DFT results

GGA-PBEsol run on C2GeSi2Sn (space group #156), +3.6% biaxial strain in the (0001) plane finished: strain component in the direction normal to (0001) = -1.344 %
r²SCAN run on CoRuSi2 (space group #4), -4.5% biaxial strain in the (001) plane, other dimensions held finished: electronic DOS in a window of about ±0.2 eV centered on the Fermi energy = 0.632 states/eV per atom
rVV10 run on CdI2 (space group #137), on the lattice of HgI2 finished: second-order elastic constant C13 = 14.14 GPa, second-order elastic constant C33 = 19.11 GPa, second-order elastic constant C44 = 8.54 GPa, νH = 0.338; vs experiment: unstrained CdI2 (CdI2 type, P-3m1): Poisson's ratio = 0.305 (298 K, Hill average of single-crystal elastic constants, Brillouin scattering)
GGA-PBE run on Tb2Cu9Mn3P7 (space group Pm) finished: lattice parameter a = 9.525 Å, unit-cell edge length b = 3.782 Å, lattice parameter c = 9.539 Å, β (conventional cell) = 119.9 deg